Formula & Symmetry & Method & Remark & Energy of formation [eV per atom] & experiment \\
\hline
In7P2As3Sb2 & R3m & PBEsol & - & -0.13 & - \\
tetragonal BiF4Fr2H2K & I4/mmm & r2SCAN+D4 & - & -1.89 & - \\
orthorhombic AgC4N4Pd & Cmcm & r2SCAN+rVV10 & - & 0.55 & - \\
monoclinic C4GeSn5 & Cm & PET-OMAD-S (machine-learned potential) & - & 0.71 & - \\
orthorhombic Ge8SSe6Te & Cmmm & r2SCAN & - & -0.11 & - \\
monoclinic As3SbSn2Zn2 & C2 & MACE-MPA-0 (machine-learned potential) & - & -0.15 & - \\
monoclinic MoNb2S5Se & Cm & r2SCAN+D3(BJ) & - & -1.17 & - \\
trigonal Cl2Sr2Te & P-3m1 & WC & - & -2.23 & - \\
cubic lithium nitride & Pm-3m & PBEsol & - & -0.41 & Li3N (P6/mmm): formation enthalpy -165 kJ/mol (298 K) \\
cubic IrW3 & Pm-3n & HSE06 & - & 0.01 & - \\
MoPt2Se4Te2 & C2/m & HSE06 & doubtful: it includes the strain energy of another functional's geometry & -0.33 & - \\
hexagonal MgSi5 & P-6m2 & r2SCAN+rVV10 & - & 0.58 & - \\
orthorhombic barium zirconium sulfide & Cmmm & HSE06 & - & -2.00 & - \\
tetragonal BaCuGe2Si & I4mm & LAK & doubtful: it includes the strain energy of another functional's geometry & -0.20 & - \\
In2NiCu & P4/mmm & HSE06 & doubtful: it includes the strain energy of another functional's geometry & -0.10 & - \\
orthorhombic Al2Co4GaSn & Pmmm & PBEsol & - & -0.34 & - \\